DFT results

Cu3SiS4 (space group Pmn21) / r2SCAN / B0 89 GPa
CaLaFeVO6 (space group Pc) / r2SCAN / B0 175 GPa
Y4ZnS3 (space group I4/mmm) / r2SCAN / B0 84 GPa
BaBe13 (space group Fm-3c) / PBEsol / B0 92 GPa
Ba3Ag2 (space group I4/mmm) / r2SCAN+rVV10 / B0 20 GPa
Li8Mg (space group I4/mmm) / r2SCAN / B0 15 GPa
Hf3Re2Au (space group P4/mmm) / r2SCAN / B0 187 GPa
Al2SiSe (space group I-42d) / r2SCAN / B0 65 GPa
SrVTeO6 (space group P312) / r2SCAN / B0 104 GPa
LiBa4Ag3 (space group Pmm2) / r2SCAN+rVV10 / B0 20 GPa
Na4Ni3Sb2O10 (space group C2/m) / r2SCAN+U / B0 104 GPa
BaAl2Se2S2 (space group Cccm) / r2SCAN+rVV10 / B0 36 GPa
Sc5Cu2In4 (space group Pbam) / r2SCAN / B0 81 GPa
Ca2La (space group Cmcm) / r2SCAN / B0 20 GPa
Sc6CoSb2 (space group P-62m) / r2SCAN / B0 78 GPa
SrCu5P2 (space group Immm) / r2SCAN / B0 105 GPa
Zr6FeTe2 (space group P-62m) / r2SCAN / B0 115 GPa
Ta6W5Os (space group Immm) / r2SCAN+rVV10 / B0 275 GPa
Ac3InS6 (space group Cmc21) / r2SCAN+rVV10 / B0 58 GPa
YAsP4 (space group P21/m) / r2SCAN / B0 69 GPa
InGa2Te3 (space group C2/m) / r2SCAN / B0 15 GPa
half-Heusler ScNiSb (space group F-43m) / r2SCAN+rVV10 / B0 116 GPa
Hf2In5 (space group P4/mbm) / r2SCAN / B0 82 GPa
Bi5Ir2O12 (space group C2/m) / r2SCAN / B0 121 GPa
Gd3NSe3 (space group Pnma) / r2SCAN / B0 61 GPa
V2BC (space group Cmcm) / PBEsol / B0 287 GPa
CuGaO3 (space group R-3) / r2SCAN+U / B0 213 GPa
Ti5VFe4 (space group P4/mmm) / r2SCAN / B0 177 GPa
Zn2Sc2O5 (space group R3m) / r2SCAN / B0 161 GPa
CaAg2Ga (space group Pnma) / r2SCAN / B0 65 GPa
SrCaTi2Ge2O10 (space group P21) / r2SCAN / B0 115 GPa
Ag2InGaO4 (space group P-3m1) / r2SCAN / B0 139 GPa